Relaxed structures from a DFT study of a Si vacancy near the interface of SiO2 on the polar faces of 4H-SiC (model 3)

They can include metastable forms and reference structures, such as a clean host or a free molecule. Learned potentials proposed many of the starting structures, and made any amorphous part.

A periodic cell (C182H16O124Si237, charge -4), relaxed in HSE06:
559
Lattice="10.6704 11.089 0 -11.524 11.089 0 -0.2774 0.1456 26.3739" pbc="T T T"
C 4.117 4.499 0.604
C 3.268 7.493 0.587
C 3.681 15.58 0.62
C 2.845 18.567 0.588
C -0.971 3.017 0.738
C -5.592 9.64 0.688
C 5.504 9.656 0.684
C -3.497 11.876 0.685
C 7.604 11.886 0.675
C -6.499 12.615 0.707
C 4.596 12.618 0.714
C -1.399 14.102 0.742
C -4.391 14.856 0.68
C 6.698 14.857 0.687
C 0.035 0.055 0.756
C 1.953 2.184 0.754
C 1.15 5.223 0.751
C -1.806 5.971 0.793
C -4.792 6.708 0.774
C 6.309 6.715 0.764
C 0.329 8.175 0.799
C -2.587 8.979 0.818
C 8.51 8.979 0.823
C -8.688 10.412 0.838
C 2.406 10.416 0.84
C -0.395 11.144 0.76
C 1.524 13.273 0.761
C 0.72 16.31 0.757
C -2.232 17.058 0.8
C -0.097 19.262 0.8
Si -7.815 13.844 1.246
Si -2.255 4.246 1.332
Si 2.861 5.745 1.271
Si -6.091 7.938 1.315
Si 5.006 7.947 1.304
Si -6.913 10.885 1.293
Si 4.18 10.889 1.297
Si -1.758 12.354 1.293
Si 9.343 12.358 1.289
Si -4.792 13.118 1.321
Si 6.305 13.12 1.323
Si 3.28 13.839 1.259
Si -2.68 15.334 1.334
Si -5.681 16.075 1.309
Si 5.412 16.071 1.32
Si 2.432 16.828 1.28
Si 0.723 3.501 1.351
Si -0.11 6.458 1.378
Si -3.074 7.204 1.359
Si 2.025 8.662 1.383
Si -0.873 9.445 1.42
Si -3.924 10.18 1.38
Si 7.174 10.188 1.371
Si 0.294 14.587 1.355
Si -0.537 17.547 1.382
Si -3.499 18.295 1.362
Si 1.601 19.747 1.38
Si -1.298 20.537 1.421
Si -9.901 11.635 1.631
Si 1.193 11.635 1.634
C 0.744 3.5 3.235
C -2.247 4.239 3.218
C 2.881 5.733 3.176
C -3.085 7.217 3.236
C -6.094 7.941 3.204
C 5.005 7.945 3.195
C -3.935 10.161 3.244
C 7.164 10.166 3.237
C -6.932 10.888 3.201
C 4.163 10.89 3.202
C -1.799 12.365 3.207
C 9.301 12.367 3.203
C -4.801 13.112 3.202
C 6.297 13.112 3.204
C -7.806 13.852 3.166
C 3.29 13.851 3.175
C 0.315 14.589 3.239
C -2.674 15.327 3.219
C -5.67 16.071 3.192
C 5.425 16.069 3.201
C 2.453 16.821 3.184
C -3.511 18.306 3.236
C -0.102 6.46 3.254
C 2.035 8.668 3.262
C -0.925 9.426 3.289
C -0.528 17.55 3.258
C 1.611 19.756 3.262
C -1.348 20.517 3.289
C -9.912 11.634 3.416
C 1.183 11.633 3.418
Si 2.455 4.004 3.84
Si -3.526 5.476 3.848
Si 4.579 6.218 3.837
Si -3.09 13.6 3.846
Si 8.01 13.6 3.847
Si -6.093 14.347 3.829
Si 5.005 14.345 3.831
Si 2.027 15.092 3.841
Si -3.954 16.565 3.846
Si 4.152 17.306 3.844
Si 0.309 1.796 3.92
Si -0.535 4.737 3.873
Si 1.607 6.944 3.88
Si -1.375 7.696 3.892
Si -4.379 8.432 3.86
Si 6.719 8.435 3.853
Si -7.358 9.17 3.872
Si 3.738 9.17 3.868
Si -2.222 10.652 3.885
Si 8.877 10.655 3.882
Si -5.227 11.387 3.857
Si 5.871 11.388 3.855
Si -8.183 12.14 3.898
Si 2.913 12.137 3.898
Si -0.121 12.883 3.918
Si -0.964 15.827 3.872
Si 1.18 18.036 3.882
Si -1.802 18.788 3.89
Si 0.762 9.886 3.955
Si 0.339 20.978 3.958
C 2.46 4.002 5.731
C -3.523 5.477 5.733
C 4.583 6.218 5.723
C -4.38 8.428 5.744
C 6.72 8.431 5.734
C -5.226 11.383 5.74
C 5.871 11.384 5.738
C -3.089 13.602 5.733
C 8.008 13.602 5.734
C -6.086 14.346 5.717
C 5.012 14.346 5.72
C 2.032 15.092 5.734
C -3.95 16.566 5.731
C 4.156 17.308 5.732
C 0.32 1.79 5.788
C -0.526 4.74 5.755
C 1.608 6.952 5.761
C -1.38 7.695 5.772
C -7.36 9.175 5.757
C 3.735 9.175 5.751
C 0.755 9.903 5.817
C -2.232 10.647 5.767
C 8.867 10.65 5.762
C -8.197 12.137 5.773
C 2.899 12.135 5.773
C -0.109 12.878 5.788
C -0.954 15.831 5.755
C 1.182 18.044 5.766
C -1.806 18.788 5.77
C 0.334 20.994 5.822
Si 0.759 3.515 6.407
Si -2.234 4.244 6.368
Si 2.884 5.72 6.392
Si -0.095 6.463 6.405
Si -3.091 7.2 6.38
Si -6.086 7.939 6.385
Si 5.013 7.937 6.373
Si 2.036 8.669 6.417
Si -0.957 9.413 6.426
Si -3.946 10.148 6.383
Si 7.156 10.15 6.377
Si -6.929 10.896 6.396
Si 4.169 10.892 6.391
Si -9.913 11.648 6.427
Si 1.181 11.641 6.415
Si -1.815 12.374 6.392
Si 9.287 12.376 6.395
Si -4.805 13.113 6.359
Si 6.297 13.111 6.358
Si -7.787 13.865 6.389
Si 3.313 13.863 6.378
Si 0.328 14.605 6.394
Si -2.664 15.334 6.364
Si -5.664 16.074 6.359
Si 5.438 16.074 6.359
Si 2.458 16.813 6.386
Si -0.525 17.557 6.398
Si -3.519 18.291 6.373
Si 1.613 19.763 6.424
Si -1.382 20.509 6.424
C -2.228 4.25 8.231
C 5.013 7.936 8.24
C 7.157 10.142 8.25
C -4.803 13.107 8.223
C 6.292 13.108 8.226
C 3.305 13.862 8.247
C -2.652 15.338 8.232
C -5.664 16.075 8.227
C 5.434 16.075 8.233
C -3.51 18.294 8.242
C 0.763 3.513 8.275
C 2.88 5.726 8.262
C -0.09 6.473 8.278
C -3.086 7.203 8.25
C -6.089 7.936 8.263
C 2.028 8.678 8.284
C -0.954 9.418 8.304
C -3.945 10.138 8.258
C -6.938 10.891 8.261
C 4.16 10.891 8.259
C -9.918 11.65 8.305
C 1.177 11.643 8.296
C -1.808 12.368 8.255
C 9.29 12.37 8.253
C -7.792 13.861 8.253
C 0.334 14.604 8.271
C 2.455 16.815 8.265
C -0.517 17.567 8.276
C 1.608 19.768 8.302
C -1.379 20.513 8.301
Si -3.938 3.754 8.842
Si -4.373 14.842 8.838
Si -0.106 0.067 8.949
Si -0.947 3.006 8.896
Si 4.146 4.488 8.917
Si -1.795 5.977 8.894
Si -4.79 6.713 8.877
Si 6.304 6.712 8.868
Si 3.307 7.446 8.923
Si -2.656 8.914 8.933
Si -5.66 9.665 8.904
Si 5.445 9.655 8.885
Si -8.64 10.412 8.939
Si 2.455 10.394 8.927
Si -0.536 11.143 8.939
Si -3.518 11.871 8.866
Si 7.586 11.873 8.869
Si -6.523 12.626 8.892
Si 4.577 12.623 8.875
Si 1.613 13.37 8.924
Si -1.381 14.092 8.878
Si 3.726 15.578 8.893
Si 0.752 16.33 8.917
Si -2.228 17.07 8.883
Si 2.879 18.531 8.932
Si -3.081 20.007 8.925
Si 2.042 2.294 8.969
Si 1.181 5.232 8.95
Si 0.331 8.189 8.963
Si -0.098 19.291 8.954
C -0.949 2.996 10.74
C -3.941 3.755 10.691
C -4.784 6.716 10.744
C -3.513 11.852 10.722
C 7.576 11.86 10.726
C -6.524 12.622 10.741
C 4.561 12.623 10.746
C -1.376 14.081 10.747
C -4.359 14.843 10.687
C -5.205 17.808 10.728
C -0.117 0.072 10.842
C 4.143 4.495 10.777
C 1.174 5.238 10.819
C -1.783 5.983 10.759
C 3.303 7.456 10.781
C -2.646 8.903 10.833
C -5.665 9.655 10.782
C 5.445 9.655 10.754
C -8.645 10.412 10.82
C 2.449 10.403 10.81
C -0.541 11.152 10.836
C 1.615 13.379 10.821
C 3.714 15.579 10.775
C 0.746 16.333 10.806
C -2.207 17.075 10.756
C 2.869 18.523 10.83
C -3.069 19.995 10.823
C 0.335 8.205 10.866
C -9.473 13.386 10.851
C -0.092 19.304 10.861
Si -2.204 4.241 11.323
Si -5.222 4.984 11.308
Si -4.806 13.104 11.279
Si 6.295 13.11 11.278
Si -2.651 15.336 11.306
Si -5.667 16.074 11.302
Si -3.07 7.15 11.444
Si -6.076 7.923 11.398
Si 5.012 7.919 11.384
Si -3.947 10.14 11.391
Si 7.153 10.144 11.383
Si -6.938 10.919 11.434
Si 4.168 10.885 11.386
Si 1.179 11.644 11.438
Si -1.859 12.378 11.428
Si 9.243 12.405 11.447
Si 0.309 14.606 11.407
Si -3.511 18.25 11.433
Si 0.751 3.521 11.54
Si 2.868 5.719 11.526
Si -0.078 6.458 11.488
Si -9.048 8.709 11.499
Si 2.055 8.675 11.515
Si -0.944 9.428 11.522
Si -9.919 11.677 11.47
Si 3.333 13.867 11.466
Si 2.443 16.794 11.473
Si -0.519 17.575 11.457
Si -1.379 20.542 11.516
Si -7.763 13.888 11.579
C -2.224 4.27 13.127
C -4.749 13.074 13.075
C 6.274 13.085 13.079
C -2.609 15.353 13.12
C -5.658 16.082 13.099
C 5.412 16.079 13.115
C 5.055 7.9 13.241
C 7.141 10.112 13.246
C 0.58 3.49 13.312
C 2.898 5.867 13.305
C -6.074 7.879 13.266
C -3.964 10.115 13.259
C -6.933 10.882 13.328
C 4.185 10.88 13.261
C -9.929 11.689 13.327
C 1.178 11.69 13.315
C -1.896 12.393 13.345
C 0.282 14.617 13.282
C -3.494 18.2 13.348
C -0.078 6.481 13.371
C -3.078 7.109 13.355
C -9.019 8.721 13.423
C 9.159 12.383 13.352
C -7.578 13.792 13.391
C 3.362 13.874 13.435
C 2.431 16.77 13.424
C -0.491 17.586 13.368
C 2.059 8.736 13.459
C -0.946 9.464 13.469
C -1.376 20.556 13.461
Si 5.894 11.417 13.749
Si -2.815 2.664 13.833
Si 4.57 6.127 13.806
Si -4.354 8.352 13.828
Si 6.735 8.357 13.818
Si -5.22 11.441 13.765
Si -0.182 12.889 13.826
Si -3.232 13.75 13.848
Si -5.902 14.365 13.82
Si 4.202 17.229 13.85
Si 0.24 1.852 13.872
Si -0.55 4.725 13.932
Si -3.563 5.259 13.873
Si 3.846 9.137 13.94
Si 2.935 12.11 13.897
Si 5.222 14.391 13.879
Si -1.013 15.863 13.868
Si -4.007 16.349 13.862
Si 1.663 6.922 14.023
Si -1.371 7.662 14.01
Si -7.246 9.171 13.965
Si -10.293 10.018 14.05
Si -2.319 10.661 13.979
Si 8.769 10.68 13.983
Si -8.201 12.231 13.955
Si 1.963 15.008 14.02
Si 1.217 18.094 14.017
Si -1.818 18.788 13.991
Si 0.807 9.994 14.059
C -4.358 14.816 15.073
C 6.716 14.814 15.088
O 4.859 5.976 15.43
O 6.712 8.256 15.447
O 5.998 11.621 15.368
O -5.078 11.65 15.389
O -0.33 12.973 15.441
O 0.002 1.634 15.471
O -0.958 4.888 15.528
H -1.419 7.679 15.488
O -4.388 8.255 15.455
O 2.991 11.949 15.525
O -1.281 15.945 15.51
O 4.402 17.022 15.467
H -1.824 18.745 15.474
O -6.876 9.112 15.605
O 4.22 9.127 15.577
O 8.431 10.644 15.621
O -2.637 10.682 15.618
O -8.303 12.066 15.605
O 1.647 7.069 15.699
O -10.098 10.167 15.704
O 0.996 10.276 15.711
O 1.627 14.74 15.66
O 1.334 18.255 15.663
H -3.912 3.719 16.171
H -4.384 14.811 16.157
Si -3.987 11.091 16.429
Si 7.081 11.064 16.424
Si -5.542 8.733 16.476
Si 5.537 8.709 16.46
Si 0.596 13.749 16.498
O 1.109 3.807 16.55
Si -9.284 11.274 16.61
Si 1.97 11.27 16.573
Si 0.444 2.388 16.827
Si 4.677 6.029 17.008
Si -0.425 4.625 17.078
Si -0.991 15.985 17.089
Si 4.294 17.126 17.058
Si 1.788 6.623 17.247
Si 1.445 17.849 17.216
O -4.793 9.94 17.265
O 6.273 9.919 17.262
O 1.286 12.555 17.325
O 7.434 12.25 17.442
O 3.172 5.835 17.483
O -5.855 7.513 17.496
O 5.207 7.503 17.484
O -10.205 12.281 17.513
O -3.594 12.259 17.463
O -0.412 14.53 17.5
O 0.177 16.966 17.535
O 2.761 16.981 17.503
O -0.822 3.056 17.634
O -6.018 15.939 17.748
O 0.549 5.789 17.778
O -8.396 10.581 17.789
O 2.734 10.561 17.797
O 5.07 15.923 17.785
O -1.72 5.428 17.96
O -2.181 16.59 18.022
O 1.834 7.819 18.383
O 1.406 18.956 18.401
Si 7.19 12.737 18.926
Si -3.915 12.752 18.935
O 6.629 14.247 19.024
O -4.486 14.258 18.975
Si -5.799 15.191 19.143
Si 5.33 15.186 19.192
Si -1.418 6.237 19.306
O -0.589 7.669 19.428
Si 2.597 10.523 19.401
Si -8.513 10.552 19.389
Si -1.879 17.37 19.432
O -0.995 18.744 19.44
O -7.039 14.261 19.618
Si 0.922 8.195 19.666
O -4.979 11.773 19.681
O 6.094 11.779 19.679
O 4.067 14.27 19.652
Si 0.509 19.315 19.706
O -9.917 9.83 19.849
O 1.186 9.813 19.812
O 8.565 12.577 19.764
O -2.528 12.709 19.781
O -2.886 6.689 19.895
O -7.256 9.632 19.892
O 3.857 9.619 19.904
O -3.324 17.781 20.008
O -8.448 12.031 20.073
O 2.662 12.017 20.066
O -5.081 5.235 20.309
O -5.52 16.302 20.288
O -0.695 5.229 20.399
O -1.103 16.274 20.361
O -5.185 7.887 20.464
O 5.9 7.863 20.527
Si -4.257 6.575 20.693
Si -7.664 13.278 20.745
Si 3.442 13.259 20.757
Si -4.739 17.626 20.759
Si -6.297 8.936 20.988
Si 4.793 8.937 21.023
O 1.385 7.635 21.146
O 0.966 18.702 21.154
Si -5.24 11.693 21.283
Si 5.866 11.691 21.282
Si 8.646 12.72 21.354
Si -2.476 12.792 21.382
O -5.508 10.161 21.726
O 5.6 10.159 21.738
O -6.486 12.638 21.663
O 4.614 12.625 21.683
O -8.573 14.155 21.75
O -1.604 3.115 21.757
Si -0.735 4.469 21.797
O 2.509 14.123 21.76
O -2.107 14.288 21.826
Si -1.159 15.589 21.815
O -7.247 8.117 22.007
O 3.832 8.144 22.043
O 9.696 11.68 22.002
O -1.403 11.774 22.022
O -3.919 12.329 21.977
O 7.192 12.312 21.977
O 2.814 5.716 22.103
O 2.389 16.774 22.088
O -3.916 6.426 22.283
Si 2.479 7.295 22.274
O -4.406 17.408 22.34
Si 2.081 18.357 22.272
O 0.715 4.15 22.427
O 0.28 15.226 22.422
Si 2.309 4.268 22.609
Si 1.881 15.332 22.613
O -1.856 16.652 22.795
O -1.486 5.392 22.878
O 8.8 9.575 23.281
O -2.358 9.672 23.282
Si -2.854 6.002 23.404
Si -3.274 17.043 23.416
Si 9.509 11.022 23.45
Si -1.604 11.091 23.462
O 2.033 7.619 23.845
O 1.638 18.67 23.841
O -11.22 11.037 24.13
O -0.136 11.056 24.132
O 2.721 4.197 24.197
O -2.371 7.292 24.239
O 2.259 15.275 24.205
O -2.933 18.321 24.323
Si -3.008 8.733 24.426
Si -3.461 19.811 24.439
O -3.502 5.046 24.514
O 6.456 8.689 24.525
O 8.583 11.852 24.467
O -2.502 11.952 24.485
O -3.724 15.926 24.467
O -4.61 8.588 24.558
O -6.235 15.26 24.614
O -7.1 9.071 24.692
O 3.963 9.131 24.698
O -5.113 11.063 24.68
O 5.918 11.169 24.699
O -4.457 13.485 24.689
O 6.833 13.577 24.671
O 4.799 15.098 24.652
O 4.075 6.42 24.77
O 3.67 17.451 24.774
Si 3.169 7.748 25.046
Si 3.914 4.837 25.11
Si -7.902 7.698 25.05
Si 3.472 15.872 25.125
Si -5.687 9.642 25.214
Si 5.376 9.717 25.206
Si -3.942 12.071 25.212
Si 7.168 12.105 25.198
Si -4.77 14.956 25.203
Si 6.309 14.98 25.211
Si -10.703 11.487 25.581
Si 0.389 11.492 25.585
O 1.362 1.968 25.728
O 0.933 13.06 25.735
O -2.533 9.407 25.808
O 8.57 9.381 25.812
O -9.353 10.558 25.803
O 1.737 10.561 25.805
H -1.213 3.186 26.015
H 0.815 5.359 26.028
H 6.052 6.865 26.044
H -6.768 12.743 25.984
H 4.321 12.75 25.991
H -1.64 14.269 26.019
H 0.389 16.448 26.033
H -2.055 6.136 26.078
H -5.047 6.849 26.055
H 0.05 8.332 26.077
H -2.479 17.223 26.085
H -0.379 19.42 26.078
